Computed values

r²SCAN+rVV10 gives the etch step (*O)2Si(OH)2 + H2O(g) + H2O(g) → (*O)Si(OH)3 + *OH + H2O(g) (H2O breaking the Si-O back bond, with a second H2O as the proton's relay) on α-quartz SiO2(0001) surface with 9.7 geminal OH groups per nm² (A_cell = 1.44 nm²) a highest occupied level of the slab (before the step, relative to vacuum) of -8.38 eV, a lowest unoccupied level of the slab (before the step, relative to vacuum) of -1.92 eV, a highest occupied level of the slab (after the step, with any gaseous product gone, relative to vacuum) of -8.22 eV and a lowest unoccupied level of the slab (after the step, with any gaseous product gone, relative to vacuum) of -1.87 eV. r²SCAN+rVV10 predicts that the etch step (*C)3SiH + HF(g) + H2O(g) → (*C)3SiF + H2(g) + H2O(g) (HF replacing H, with H2O as the proton's relay) on SiC (4H polytype, (0001) surface, each top Si singly H-terminated) (A_cell = 0.98 nm²) (remark: on the hexagonally stacked one of this polytype's two terraces) has a highest occupied level of the slab (before the step, relative to vacuum) of -6.13 eV, a lowest unoccupied level of the slab (before the step, relative to vacuum) of -3.29 eV and a change in the cell's outward dipole (at the transition state, from the surface before the step) of 0.41 e Å.